DFT results

Task: estimate the rev-vdW-DF2 result for the reaction CH3OH* → CH3O* + H* on Ru(10-15) precovered with 1.8 (EtCp) per nm² (1.69 nm² cell) (remark: this method missed its lab check on clean surfaces' barriers; any barrier to entering the layer is left out).
Answer: TS energy vs. gas-phase reactant -0.28 eV

Q: What does r²SCAN+rVV10//rev-vdW-DF2 give for the reaction Mo(CH2CHCH2)Cp(CO)2* → Mo(CH2CCH2)Cp(CO)2* + H* on Mo(321) precovered with 10.8 H per nm² (surface cell area 1.67 nm²) (remark: the same calculation in rev-vdW-DF2 missed its lab check on clean surfaces' barriers; the barrier may be too low, as DFT didn't follow the whole path)?
A: The TS energy vs. gas-phase reactant is -3.32 eV.